Computed values

TASK gives the oxygen vacancy with an added nitrogen atom near the interface of orthorhombic HfO2(100) deposited on amorphous SiO2 (0.7 Å beyond interface 1, inside orthorhombic HfO2) (remark: one site in one model; a metastable level in HSE06; the defect moves or rebonds away from this site; a nearby site is lower; a lower state of another sort isn't counted; includes a wider rearrangement of the stack; its depth differs with its charge; the same calculation in HSE06 missed its lab check) a Fermi energy, from the orthorhombic HfO2 VBM, at which charge states +5 and +4 are equally stable of 2.15 eV.